crystal & system & functional & remark & potential energy gained by the system at time 1.42 fs [eV] & potential energy gained by the system at time 2.96 fs [eV] & potential energy gained by the system at time 4.82 fs [eV] & potential energy gained by the system at time 7.19 fs [eV] & potential energy gained by the system at time 11.53 fs [eV] & potential energy gained by the system at time 18.55 fs [eV] \\
\hline
clean amorphous HfO$_{2}$ after addition of HF at 10.0 nm⁻² & recoil ejection of H from the surface, individual trajectory of hydrogen recoiling perpendicularly outward from 2.12 Å below the slab's highest atom, initial kinetic energy 7.709 eV, 1 H–F bond to the surface, 0 K, 1.19 nm² cell & r²SCAN molecular dynamics & a learned potential made the glass & 0.60 & 2.34 & 4.34 & 5.38 & 5.81 & 5.94 \\